Q: What does MACE-MPA-0 (machine-learned potential) give for orthorhombic BaSrHf2O6 (space group #44) (strained +2.25% in shear between [100] and [010])?
A: The ΔE vs. the undeformed cell is 2.016 meV atom⁻¹ and the shear component of the stress tensor is 1.991 GPa.